Ge at the Rh/SiO₂ coincidence phase boundary, (111) plane of Rh against the O-terminated (0001) plane of α-quartz SiO₂, substitutional at the Rh site under greatest compression, 0.81 nm² per solute, 13:4 supercell matching, rotation 13.9°, in-plane strain in SiO₂ of -1.5% and -1.5% / r2SCAN (remark: not checked against measurements; an idealized interface, with no sites tried inside the SiO2; may depend strongly on the coverage) / segregation energy from a substitutional site in bulk Rh (negative if bound): -0.35 eV
Sn segregant at the Ti-terminated Rh(111)/TiN(111) coincidence interface, Γ = 1/1.00 atoms/nm², 16:13 interface supercell, twisted by 13.9°, TiN lattice strained -0.4% and -0.4% / r2SCAN (remark: not checked against measurements; an idealized interface, with no sites tried inside the TiN) / segregation energy from a substitutional site in bulk Rh (negative if bound) (most stable site): -0.20 eV